Ga2In2P3As (space group Pm) was studied in PBE, where its effective mass of electrons equals 0.05 m_0. ZrHf2SiO8 (space group Pmm2) was studied in PBE, where its effective mass of electrons equals 0.40 m_0.